| compound | case | functional | remark | result |
|---|---|---|---|---|
| aqueous cleavage of the B-O bond of B(OH)2-OPO(OH)2 (a cluster model of borophosphosilicate glass) by H3PO4 | explicit solvation by 3 further H2O, 1 mol dm⁻³ etchant, by an associative mechanism | ωB97M-V/C-PCM//B3LYP-D4 | this method missed its lab check; a lower path may exist | activation free energy at 25 °C (largest rise from the reactants or any earlier minimum) 27.3 kJ mol⁻¹; log10 of the Eyring rate constant per bond (s⁻¹) at 25 °C and 1 M etchant 8.0 |
| the aqueous cleavage of the Si-O bond of SiF-O at a corner of the prism Si6O9, on the edge between its two triangles, whose other corners bear H (a cluster model of SiO2) by water | 3 further explicit waters, in pure water, associative path | ωB97M-V/SMD//B3LYP-D4 | this method missed its lab check | activation free energy at 25 °C (largest rise from the reactants or any earlier minimum) 60.0 kJ mol⁻¹; log10 of the per-bond transition state theory rate in s⁻¹ at 25 °C in pure H2O 2.3 |